* AuGa [Pnma], Ni substituting for Au, 1 in 16: PET-OMat-S (machine-learned potential) ΔE_sub 0.14 eV
* Ru5Ir [P-62m]: HSE near-Fermi-level density of states (DOS, window half-width ≈ 0.4 eV) 0.655 states/eV per atom
* orthorhombic HfTiW14 [No. 65], V_W^{×} defect (site 3 of 6), 32-atom cell, from the pure elements: MACE-MPA-0 (machine-learned potential) defect formation energy 2.84 eV
* monoclinic N2S3Cl2 [No. 4]: r2SCAN+D4 directional harmonic mean hole mass ⟨1/mh*⟩⁻¹ 1.964 m0
* Sr3Pd [Cmcm], neutral O interstitial, 24-atom cell, Pd-rich: HSE (remark: doubtful: it includes the strain energy of another functional's geometry) defect formation energy -4.59 eV
* CuSO4 [P21/m], sheet, 2 layers: HISS (remark: not the ground state) conduction band minimum below the vacuum level 5.36 eV
* hexagonal W2Se3Te [No. 187], As_Se defect (site 3 of 3), 1 in 18: rVV10 computed E_LUMO − E_HOMO 0.000 eV
* Sc4HfCu5 [P4/mmm], (110) surface, 9.0 Å film: HSE near-Fermi-level density of states (DOS, window half-width ≈ 0.2 eV) 0.723 states/eV per atom
* Ba8ZnGa2 [C2/m], (010) surface, 8.6 Å film: HSE near-Fermi-level density of states (DOS, window half-width ≈ 0.2 eV) 1.064 states/eV per atom
* trigonal MnCr2O8 [No. 147], sheet, 1 layer: r2SCAN+rVV10 largest atomic spin magnetic moment 2.521 μ_B
* orthorhombic MgCd2Se2Te [No. 36]: PBEsol+D3 (remark: doubtful: it includes the strain energy of another functional's geometry) ΔEf -0.67 eV/atom
* monoclinic CaAl2O4 [No. 11], Bi_Ca defect, 1 in 4: r²SCAN net spin magnetic moment per cell 1 μ_B, largest atomic spin magnetic moment 0.190 μ_B
* orthorhombic UCoGe [No. 62], (010) surface, 4.3 Å film: GGA-PBEsol work function 4.30 eV
* tetragonal Ca4Zn2N2BiSb [No. 139]: sX-LDA computed band-gap energy 0.00 eV
* Zr4RuAlC2 [P-6m2], (11-20) surface, 6.5 Å film: DFT-LDA (remark: doubtful) near-Fermi-level density of states (DOS, window half-width ≈ 0.2 eV) 0.627 states/eV per atom
* Fe5Ga [Cmmm], (100) surface, 5.9 Å film: HSE12 (remark: doubtful: it includes the strain energy of another functional's geometry) γ_surf 1.94 J/m²